We ran PBE+D3(BJ) on hexagonal SnMgNa2 (No. 194) (remark: doubtful: the cell isn't fully relaxed) and found that its wavenumber of the lowest-lying optical phonon at the Brillouin zone centre (negative if imaginary) is 79.79 cm-1.

We ran GGA-PBEsol on B2 RuSc (Pm-3m) and found that its elastic stiffness c44 is 47.74 GPa, its directionally averaged bare plasma frequency is 7.571 eV, its directionally averaged resistivity–mean free path product is 6.182 10⁻¹⁶ Ω m², its Poisson's ratio νH in the Hill approximation is 0.337, its longitudinal sound speed in the polycrystalline material is 5.548 km s⁻¹ and its polycrystalline transverse sound velocity is 2.754 km s⁻¹.

We ran GGA-PBE on hexagonal Si3P4 (No. 176) (0.5 GPa) and found that its V/N is 21.6 A^3/atom.

We ran GGA-PBEsol on tetragonal GeHfO4 (No. 113) and found that its average electron effective mass is 0.42 m₀.

Experimentally, GeO2 (amorphous) has a formation enthalpy of -128.3 kcal/mol (298 K, glass). When β-quartz GeO2 (P6222) is calculated with DFT-LDA (remark: doubtful: it includes the strain energy of another functional's geometry), the enthalpy of formation is -1.75 eV per atom.

When monoclinic Al3GaPAs3 (No. 8) is calculated with WC, the hole effective mass (harmonic mean over directions) is 0.223 m₀.

When monoclinic Al5Ga3N3As5 (No. 8) ((100) in-plane biaxial strain of +1%) is calculated with GGA-PBEsol, the strain energy is 1.566 meV per atom and the average in-plane stress (tensile positive) is 1.391 GPa.

We ran r²SCAN on rhombohedral ZrLa4Si2O12 (No. 148) ((0001) in-plane biaxial strain of -2.4%) and found that its strain energy is 16.45 meV per atom and its average in-plane stress (tensile positive) is -9.263 GPa.